Computed values

LuAlTa2O8 (P2)
functional: SevenNet-l3i5 (machine-learned potential)
energy of formation: -3.06 eV/atom

HfNi5 (F-43m)
functional: LDA
density of states within about 0.2 eV of the Fermi level: 1.058 states/eV per atom

Pb2SiGe3 (P3m1)
functional: LDA
volume: 27.0 Å³/atom

Mo3WS8 (Imm2), +1.5% uniaxial strain along [100], other dimensions held
functional: GFN1-xTB (tight binding)
remark: doubtful: it relaxed to a cell whose proportions differ from the given one's by over 8%
computed band gap: 0.91 eV